orthorhombic MoN in Pnma, No. 62, V_N–Cl complex, 6 Mo and 7 N around the chlorine atom
functional: DFT-r2SCAN
minimum Cl-Mo distance: 2.33 Å
minimum Cl-N distance: 2.83 Å
distance from Cl to the nearest ideal N lattice site (vacant): 0.09 Å